crystal	case	functional	remark	result
sapphire (aluminum oxide)	Ge–H complex (Ge<sub>Al</sub>–H<sub>i</sub>), in its lowest form at each charge	DD-r2SCAN	the supercell may bias an open shell's anisotropy; not checked against measurements	dΔE_f/dε for (001) in-plane biaxial strain (positive in tension), q = -1, ε<sub>F</sub> = 0 at the VBM -482 meV/%; formation energy change per unit tensile strain under [100] uniaxial stress, q = -1, E<sub>F</sub> at the valence band maximum -170 meV/%
the gas-phase dissociation SbH2Ph → SbH2 + Ph	-	B2GP-PLYP-D3(BJ)//ωB97X-D3(BJ)	not checked against measurements	D_0 2.86 eV
amorphous Si<sub>3</sub>N<sub>4</sub> with surface densities of 4.3 NH<sub>2</sub> and 4.3 NH per nm²	reaction N-[C2H6ClSi]* + MoCl5 → N-MoCl4* + [C2H6ClSi]Cl at a full inhibitor layer of dichlorodimethylsilane (bound by SiMe2Cl2 + H* → SiC2H6Cl* + HCl; 2.6 per nm²), less one molecule per cell,, 1.16 nm² cell, gas at 10 Pa	transition-state theory on rev-vdW-DF2//r2SCAN+rVV10	not checked against measurements; a structure isn't fully relaxed; from a constrained structure, not a true saddle; its edge-sharing tetrahedra may be unusually reactive; one patch of a glass that a learned potential made; the final products' energy is unknown; the slab has a lower form; with estimated vibrations	log10 of the site-normalized net reaction rate in s⁻¹ at 250 °C, with competing channels neglected -33.0; log10 of the site-normalized net reaction rate in s⁻¹ at 400 °C, with competing channels neglected -26.1; log10 of the site-normalized net reaction rate in s⁻¹ at 550 °C, with competing channels neglected -21.7
In-doped wurtzite AlN with In on 16.7% of cation sites	(0001) film at 0% biaxial strain, one quasi-random Al40In8N48 cell, single domain	DFT-PBEsol	not checked against measurements	piezoelectric stress constant e33 1.40 C m⁻²; piezoelectric stress constant e31 -0.62 C m⁻²; piezoelectric stress constant e15 -0.38 C m⁻²; effective piezoelectric stress coefficient e<sub>31</sub>,f of a clamped film -1.05 C m⁻²
Sc-substituted m-phase HfO<sub>2</sub> (P21/c) with a Sc cation fraction of 6.25% and a compensating O-vacancy fraction of 1.56%	clamped to the polar phase's (111) plane at +1% biaxial strain, in its own lowest orientation, one quasi-random Hf30Sc2O63 cell	DFT-r2SCAN	not checked against measurements	mean static relative permittivity at constant strain 18.3; static permittivity normal to the film at fixed strain, with its long axis at about 55° to the film's normal, its twofold axis at about 55° to the film's normal and the normal within its obtuse angle 19.5; average high-frequency dielectric constant ε<sub>∞</sub> 4.67; minimum principal static dielectric constant (clamped, constant strain) 15.7; middle eigenvalue of the static dielectric tensor at fixed strain 19.2; maximum principal static dielectric constant, strain-clamped 20.0
gaseous MoCl5⁻	anion of: molybdenum pentachloride	ωB97M-V//ωB97X-D3(BJ)	-	GS spin multiplicity 3
H/Si(110) with one H atop every surface Si atom	recoil ejection of SiH from the surface, kick 50° from the outward normal at a random open azimuth to the group SiH as a whole, which has 3 Si-Si bonds to the surface and whose Si lies 1.22 Å below the highest atom, 1.25 nm² cell at 0 K	r2SCAN molecular dynamics	not checked against measurements	estimated residual outward kinetic energy of SiH after escape, for a recoil energy of 12.64 eV 0.23 eV; estimated residual outward kinetic energy of SiH after escape, for a recoil energy of 16.37 eV 2.44 eV
Ru self-adatom on Ru(0001) with 25 at.% Pd in the outermost layer	-	r2SCAN+rVV10	this method missed its lab check on metal adatoms; the added element's arrangement is assumed	adatom binding energy relative to the free atom (negative = bound) -5.467 eV